Calculated properties

We ran r2SCAN+rVV10 on W2Te3Se in Cm and found that its formation energy from the elements is -0.2 eV/atom.
When CdPb4STe4 in R-3m ([1-100] axis strained uniaxially by +1%) is calculated with DFT (LDA), the strain energy is 0.501 meV/atom and the uniaxial tensile stress (negative in compression) is 0.546 GPa.